Computed values

1. BaSrLuBiO6 [Pc]: r²SCAN volume 15 Å³ per atom